InAlAs2 in R3m by r2SCAN+rVV10 => heat capacity per unit mass at constant volume and 298 K 0.314 J/(g K)
ilmenite-type zinc metasilicate by r2SCAN meta-GGA => heat capacity per unit mass at constant volume and 298 K 0.582 J/(g K)
KNa2Sb in Fm-3m by r2SCAN+rVV10 => heat capacity per unit mass at constant volume and 298 K 0.469 J/(g K)
ordered Hf$_{0.5}$Zr$_{0.5}$S$_2$ in C2/m by r2SCAN+rVV10 => heat capacity per unit mass at constant volume and 298 K 0.339 J/(g K)
NH$_4$Gd(C$_2$O$_4$)$_2$·H$_2$O in P2/c by r2SCAN+rVV10 => heat capacity per unit mass at constant volume and 298 K 0.731 J/(g K)
Ba(AsF$_6$)F in P-1 by r2SCAN meta-GGA => heat capacity per unit mass at constant volume and 298 K 0.522 J/(g K)
ordered Hf$_{0.875}$Zr$_{0.125}$O$_2$ in P-1 by r2SCAN meta-GGA => heat capacity per unit mass at constant volume and 298 K 0.282 J/(g K)
K3VBr6 in R-3c by r2SCAN+U+rVV10 => heat capacity per unit mass at constant volume and 298 K 0.374 J/(g K)